We ran SevenNet-l3i5 (machine-learned potential) on ordered Ta0.5Nb0.5Sn2 (space group I422) ((110) in-plane biaxial strain of +4.5%) and found that its strain-induced change in total energy is 39.66 meV per atom and its direction-averaged in-plane stress σip (positive for tension) is 5.565 GPa. When K2ScInO4 (space group P-6m2) ((0001) in-plane biaxial strain of +1%) is calculated with PET-OMat-S (machine-learned potential), the strain-induced change in total energy is 2.090 meV per atom and the direction-averaged in-plane stress σip (positive for tension) is 2.262 GPa. When LN-type zinc tin trioxide (ε_biax = +1.5% in the (11-20) plane, all other strains zero) is calculated with BEEF-vdW, the strain-induced change in total energy is 5.072 meV per atom and the direction-averaged in-plane stress σip (positive for tension) is 4.825 GPa. When Ba3SrNb2O9 (space group P-3m1) (shear strain of +2.25% between the [0001] and [11-20] directions) is calculated with PBEsol, the strain-induced change in total energy is 1.297 meV per atom and the σ_shear is 1.203 GPa.